Calculated properties

the reaction CH3OH* → CH3* + OH* on Ru(10-15) precovered with 1.2 chd per nm², 1.69 nm² cell, chd: 1,3-cyclohexadiene by rev-vdW-DF2 (remark: this method missed its lab check on clean surfaces' barriers; the clean surface was searched harder than the layer; the clean surface's cell may differ in width) => difference in gas-referenced transition-state energy between the covered and clean surfaces (covered − clean) 0.47 eV
bond-breaking step CH3CH(CH3)OH* → CH3CH(CH3)O* + hydrogen adatom on molybdenum (110) with a preadsorbed CO density of 10.7 nm⁻², 1.12 nm² cell by rev-vdW-DF2 (remark: this method missed its lab check on clean surfaces' barriers; it binds differently on the clean surface) => difference in gas-referenced transition-state energy between the covered and clean surfaces (covered − clean) 1.36 eV